Computed values

formula  system  functional  remark  net Ir deposition per ALD cycle at 400 °C [atoms/nm²]
thermally activated ALD of Ir on the (100) face of iridium by dosing Ir(EtCp)(1,5-COD), then O₃ and finally H₂ in each cycle  doses: 10 Pa for 2 s then 100 Pa for 10 s then 100 Pa for 10 s, with 5 s purges, cod: 1,5-cyclooctadiene  a mean-field microkinetic model on optB88-vdW//rev-vdW-DF2 (worse than guessing on published processes)  this model missed its lab check; the model has no sink for the precursor's carbon, so any that stays limits growth; etching; that may be false, as this functional puts deposition too far uphill; the outcome rests on a by-product's vapour pressure, which is very unsure; etching may be this functional's error  -0.81